DFT results

At the G0W0@r²SCAN level, KMg2ScS4 (space group P-3m1, #164) (gap: G0W0) shows a theoretical Eg^dir (G0W0, no excitonic effects) of 4.50 eV. At the G0W0@r²SCAN level, Rb3NaEr2(IO3)F9 (space group R3m, #160) (gap: G0W0) (remark: 4f levels left out) shows a theoretical Eg^dir (G0W0, no excitonic effects) of 8.33 eV. According to G0W0@r²SCAN, TiTe3O8 (space group Ia-3, #206) (gap: G0W0) has a theoretical Eg^dir (G0W0, no excitonic effects) of 4.65 eV. According to G0W0@r²SCAN, Na5AgP6O18 (space group P1, #1) (gap: G0W0) has a theoretical Eg^dir (G0W0, no excitonic effects) of 7.04 eV.